DFT results

With PET-MAD-S 1.6 (machine-learned potential), we obtain for palladium metaarsenate [P-31m] an atomic volume of 10.5 Å3/atom.
Calculations on Mg4SnSe5 [R-3m] with DFT (PBEsol) yield an atomic volume of 21.6 Å3/atom.
Calculations on HfPt2Se3Te3 [P31m] with r2SCAN+D3(BJ) yield an atomic volume of 26.5 Å3/atom.
With HSE06+D3, we obtain for fcc Rn (initialized in the R-3m phase) an atomic volume of 76.8 Å3/atom.
With HSE06 hybrid DFT, we obtain for Nb3Ru2Mo2 [R-3m] an atomic volume of 15.7 Å3/atom.
Calculations on Mn2CoGe [P4/mmm] (-1.5% biaxial strain parallel to (001)) with HSE12 (remark: doubtful: it relaxed to a cell whose proportions differ from the given one's by over 8%) yield an atomic volume of 14.9 Å3/atom.
Calculations on In5As3S3 [Pmm2] with DFT (PBEsol) yield an atomic volume of 28.1 Å3/atom.
Calculations on AgSc2AsSe2 [I-4m2] with MS0 yield an atomic volume of 28.1 Å3/atom.